First-principles data

* Cr2O3 (R-3c), (01-12) surface, ending in O over Cr: r2SCAN+U outer atoms move out from slab middle (O) -0.05 Å
* GdNiGe3 (Cmmm), (131) surface, ending in NiGe3 over 2 Gd: r²SCAN outer atoms move out from slab middle (Ni) -0.40 Å
* Fe8Al2Si (C2/m), (112) surface, ending in Fe8Al2Si over Fe8Al2Si: r²SCAN outer atoms move out from slab middle (Al) 0.11 Å, outer atoms move out from slab middle (Si) 0.00 Å
* C8H11NO7(10-1) surface (P-1), terminated by H2O over H2C2O: r2SCAN+rVV10 outer atoms move out from slab middle (H) -0.02 Å, outer atoms move out from slab middle (O) -0.04 Å
* Dy2Ni2Al(101) surface (Immm), terminated by a half layer of Ni over Dy: r²SCAN outer atoms move out from slab middle (Ni) -0.32 Å
* BaSbF5(010) surface (Pbcm), terminated by 2 F over Sb: r²SCAN outer atoms move out from slab middle (F) -0.16 Å
* CrNbO4(001) surface (C2/m), terminated by 2 O over Cr: r2SCAN+U outer atoms move out from slab middle (O) -0.01 Å
* Sr2ZnGe2OS6(110) surface (P-421m), terminated by a half layer of Zn over 2 S: r²SCAN outer atoms move out from slab middle (Zn) -1.03 Å